formula	symmetry	case	method	remark	result
LiIn(CO3)2	R-3	(0001) surface	r²SCAN	may be polar	E_surf 1.1 J m-2
Hf3C2	Fddd	-	r²SCAN	-	enthalpy of formation -0.9 eV per atom
monoclinic Ca3MnO4 (calcium manganese oxide)	C2/m	-	r²SCAN+U	-	density ρ 3.81 g/cm³; decomposition energy (negative if stable) 20 meV per atom
monoclinic Ca-Au-Al compound CaAu2Al3	C2/m	(11-3) facet	the study of adsorption in HSE06+D4 (starting from r²SCAN's structures)	-	HSE06+D4 adsorption energy of oxygen -2.22 eV